Calculated properties

Compound, Symmetry, System, Theory, Remark, "d_min(Zn–N), q = 0 [angstrom]"
Al7BN8, "Cm, No. 8", "interstitial Zn atom (Zn_i), chemically ordered alloy", HSE06, the guest may have taken a host atom's site; this charge state isn't settled, 1.95